DFT results

* second transition state in the aqueous cleavage of the Ge-H bond of Ge(OH)3-H by OH⁻, 3 further explicit waters, etchant at 1 mol/L, associative path; at this point: Ge-H breaks: B3LYP-D4/C-PCM Ge–H distance to the leaving group 2.644 Å, magnitude of the imaginary vibrational frequency 288 cm⁻¹
* gaseous GeH2(PMe3), name: dihydrido(trimethylphosphine)germanium: ωB97X-D3(BJ) distance from central Ge to ligand H 1.595 Å, distance between Ge and P 2.353 Å, angle H-Ge-H 93 degrees, H–Ge–P angle 85 degrees
* gaseous GeH2(NMe2)2, name: bis(dimethylamino)germane: ωB97X-D3(BJ) distance from central Ge to ligand H 1.547 Å, distance from central Ge to ligand N 1.829 Å, angle H-Ge-H 111 degrees, smallest ∠(H–Ge–N) 105 degrees, largest angle subtended at Ge by H and N 115 degrees, angle N-Ge-N 106 degrees
* the transition state in the aqueous cleavage of the Ge-H bond of GeH(SiH3)2-H (a cluster model of SiGe) by HF2⁻, 3 further explicit waters, etchant at 1 mol/L, direct path with no adduct; at this point: 2 Ge-F bonds form, Ge-H breaks and H transfer: B3LYP-D4/C-PCM Ge–H distance to the leaving group 1.939 Å, magnitude of the imaginary vibrational frequency 481 cm⁻¹
* second transition state in the aqueous cleavage of the Ge-H bond of Ge(GeH3)(OH)2-H (a cluster model of germanium) by F⁻, 3 further explicit waters, etchant at 1 mol/L, associative path; at this point: Ge-H breaks: B3LYP-D4/C-PCM Ge–H distance to the leaving group 2.968 Å, magnitude of the imaginary vibrational frequency 70 cm⁻¹
* the second transition state in the aqueous cleavage of the Ge-H bond of GeH(GeH3)2-H (a cluster model of germanium) by OH⁻, 1 further explicit water, etchant at 1 mol/L, direct path with no adduct; at this point: H transfer: B3LYP-D4/C-PCM Ge–H distance to the leaving group 3.351 Å, magnitude of the imaginary vibrational frequency 1351 cm⁻¹
* aqueous Ge(GeH3)2(SiH3)-H, before any attack on the bond shown by the dash: B3LYP-D4/C-PCM Ge–H distance to the leaving group 1.548 Å
* activated complex of the insertion GeH4(g) + SiCl2(g) → GeH3SiHCl2(g), singlet pathway: ωB97X-D3(BJ) bond-breaking Ge···H distance 1.84 Å, Ge–H Mayer BO (bond being broken) 0.34, Ge-Si distance (forming bond) 2.45 Å, Mayer bond order (MBO) of the Ge–Si bond being formed 0.72, Si-H distance (forming bond) 1.68 Å, Mayer bond order (MBO) of the Si–H bond being formed 0.58
* gaseous GeH2Br2⁺, doublet, cation of: dibromogermane: ωB97X-D3(BJ) distance from central Ge to ligand H 1.513 Å, distance from central Ge to ligand Br 2.330 Å, angle Br-Ge-Br 77 degrees, Br–Ge–H angle 111 degrees, angle H-Ge-H 125 degrees